DFT results

Q: What does DD-RSH-CAM give for tetragonal ZrO₂ (at 20 GPa)?
A: The theoretical band gap Eg is 6.63 eV.
When ZrO2 (tetragonal, P42/nmc) at ambient pressure is measured, the band gap is 5.8 eV.

Q: What does LC-ωPBE give for CsRbHCl (R3m, no. 160) (+1.6% biaxial strain in the (0001) plane, other dimensions held)?
A: The theoretical band gap Eg is 9.33 eV.

Q: What does HSE06 give for RbCuTe (P63/mmc) (on the lattice of KCuTe)?
A: The theoretical band gap Eg is 1.87 eV.

Q: What does r2SCAN give for ordered Mg₀.₅Zn₀.₅O (R3m, no. 160) (at 4 GPa)?
A: The theoretical band gap Eg is 2.29 eV.
Measurements on Mg0.5Zn0.5O (alloy) find a band gap of 4.5 eV (film, metastable solid solution).